DFT results

In experiments on BaMg2Sb2 (P-3m1), the density is 4.47 g/cm³ (Al2CaSi2 type, X-ray density). Calculations on BaMg2Sb2 (space group P-3m1) with r2SCANh yield a calculated least direct gap of 2.40 eV, a calculated band gap with spin-orbit coupling of 1.38 eV, a density of 4.39 g/cm³ and an energy above competing phases of -115 meV/atom.

When SrTaO2N (perovskite, I4/mcm) is measured, the optical gap is 2.1 eV (powder, from absorption onset wavelength, diffuse reflectance). Calculations on SrTaO2N (space group Ima2) with HSE06 hybrid DFT yield a calculated least direct gap of 1.86 eV, a density of 8.02 g/cm³ and an energy above competing phases of -36 meV/atom.

With DFT (PBE), we obtain for Mn2Hf3O8 (space group R-3m) a calculated least direct gap of 2.31 eV.

With r2SCANh, we obtain for Na2LiSb (space group P63/mmc) a calculated least direct gap of 1.66 eV and a density of 2.83 g/cm³.